Within r2SCAN+rVV10, a film of orthorhombic PtSi(101) on rutile RuO2(110) is found to have a work of separation of 1.98 J/m², a shortest distance across of 1.65 Å and a contact potential of -0.333 eV. Within r2SCAN+rVV10, a film of tetragonal ZnF2(101) on monoclinic Ga2O3(100) is found to have a work of separation of 0.874 J/m², a shortest distance across of 1.93 Å and an interface dipole of 0.804 eV. a film of hexagonal Ru7B3(10-10) on 413 MAX phase AlTi4N3(0001) was studied in r2SCAN+rVV10, where its work of separation equals 5.83 J/m², its shortest distance across equals 2.41 Å and its contact potential equals -0.100 eV. a film of tetragonal CuAl2(101) on hexagonal PrBr3(10-10) was studied in r2SCAN+rVV10 (remark: this method failed a lab check: work of separation), where its work of separation equals 0.204 J/m².